Se for Si in the film (site 4, with 2 Ti, 2 Ge and 2 Si as neighbours) at a contact of amorphous Ti0.50(Si,Ge)0.50 on Si0.5Ge0.5, wide sample 2 | PET-MAD (a learned potential, unrelaxed) | segregation energy from the bulk: -1.53 eV
selenium dopant replacing silicon at site 1 of atomic plane 2 (coordinated by 4 Si) at the interface between silicon and amorphous Ti0.50Si0.50, sample 1 | r²SCAN (unrelaxed) | segregation energy from the bulk: -1.06 eV | shift of the electron barrier: -0.272 eV
substitutional B at the Ge site with 4 Ti and 3 Si neighbours (site 4) in the amorphous layer of the a-Ti0.33(Si,Ge)0.67/Si0.5Ge0.5 contact (sample 2) | PET-MAD (a learned potential, unrelaxed) | segregation energy from the bulk: -0.202 eV